DFT results

BeAg2GeSe4 in I-4 / r2SCAN / minimum beryllium–selenium bond distance d_min: 2.24 angstrom / minimum germanium–selenium bond distance d_min: 2.39 angstrom / minimum silver–selenium bond distance d_min: 2.65 angstrom
gadolinium molybdate in Pba2 / r2SCAN / minimum molybdenum–oxygen bond distance d_min: 1.75 angstrom / minimum gadolinium–oxygen bond distance d_min: 2.26 angstrom
Hf2GaC in P63/mmc / r2SCAN / minimum hafnium–carbon bond distance d_min: 2.27 angstrom / minimum hafnium–gallium bond distance d_min: 2.93 angstrom
tristrontium aluminate in I4/mmm / r2SCAN / minimum aluminum–oxygen bond distance d_min: 1.79 angstrom / minimum strontium–oxygen bond distance d_min: 2.51 angstrom
GaBi2O5 in C2/c / r2SCAN / minimum gallium–oxygen bond distance d_min: 1.83 angstrom / minimum bismuth–oxygen bond distance d_min: 2.15 angstrom
Mn7C3 in Pnma / r2SCAN / minimum manganese–carbon bond distance d_min: 1.99 angstrom
danburite (CaSi2B2O8) / r2SCAN / minimum boron–oxygen bond distance d_min: 1.45 angstrom / minimum silicon–oxygen bond distance d_min: 1.62 angstrom / minimum calcium–oxygen bond distance d_min: 2.39 angstrom
PdTh2Pm in Cmcm / r2SCAN / minimum thorium–palladium bond distance d_min: 2.93 angstrom / minimum promethium–palladium bond distance d_min: 3.09 angstrom
hexagonal delafossite copper scandium oxide / r2SCAN / minimum copper–oxygen bond distance d_min: 1.82 angstrom / minimum scandium–oxygen bond distance d_min: 2.12 angstrom
SnAgLa3S7 in P63 / r2SCAN / minimum tin–sulfur bond distance d_min: 2.36 angstrom / minimum silver–sulfur bond distance d_min: 2.46 angstrom / minimum lanthanum–sulfur bond distance d_min: 2.94 angstrom
C17H17O5P in P21 / r2SCAN+rVV10 / minimum hydrogen–oxygen bond distance d_min: 0.97 angstrom / minimum carbon–hydrogen bond distance d_min: 1.08 angstrom / minimum carbon–oxygen bond distance d_min: 1.22 angstrom / NN C–C separation: 1.37 angstrom / minimum phosphorus–oxygen bond distance d_min: 1.48 angstrom
BaCl4 in P-1 / r2SCAN+rVV10 / NN Cl–Cl separation: 2.07 angstrom / minimum barium–chlorine bond distance d_min: 3.08 angstrom
barium indate in Ima2 / r2SCAN / minimum indium–oxygen bond distance d_min: 2.04 angstrom / minimum barium–oxygen bond distance d_min: 2.65 angstrom
2H-barium nickelate in P63/mmc / r2SCAN / minimum nickel–oxygen bond distance d_min: 1.87 angstrom / minimum barium–oxygen bond distance d_min: 2.83 angstrom
Nb6Mn3O11 in P-3m1 / r2SCAN+U / minimum manganese–oxygen bond distance d_min: 2.04 angstrom / minimum niobium–oxygen bond distance d_min: 2.08 angstrom
RaP2F12 in P1 / r2SCAN+rVV10 / minimum phosphorus–fluorine bond distance d_min: 1.55 angstrom / minimum radium–fluorine bond distance d_min: 2.80 angstrom
Ta3Te4 in C2/m / r2SCAN / minimum tantalum–tellurium bond distance d_min: 2.75 angstrom
cubic strontium molybdate(IV) in Pm-3m / r2SCAN / minimum molybdenum–oxygen bond distance d_min: 1.99 angstrom / minimum strontium–oxygen bond distance d_min: 2.82 angstrom
GaCdCuS3 in Cm / r2SCAN / minimum gallium–sulfur bond distance d_min: 2.25 angstrom / minimum copper–sulfur bond distance d_min: 2.28 angstrom / minimum cadmium–sulfur bond distance d_min: 2.51 angstrom
Sn7TiO16 in Immm / r2SCAN / minimum titanium–oxygen bond distance d_min: 1.98 angstrom / minimum tin–oxygen bond distance d_min: 2.04 angstrom
TaIn2KCl8 in P-1 / r2SCAN+rVV10 / minimum tantalum–chlorine bond distance d_min: 2.33 angstrom / minimum indium–chlorine bond distance d_min: 2.75 angstrom / minimum potassium–chlorine bond distance d_min: 3.11 angstrom
Nb2F5 in Im-3m / r2SCAN / minimum niobium–fluorine bond distance d_min: 2.06 angstrom
alpha-VO4Te / r2SCAN+U / minimum vanadium–oxygen bond distance d_min: 1.69 angstrom / minimum tellurium–oxygen bond distance d_min: 1.90 angstrom
pyrochlore bismuth stannate / r2SCAN / minimum tin–oxygen bond distance d_min: 2.07 angstrom / minimum bismuth–oxygen bond distance d_min: 2.30 angstrom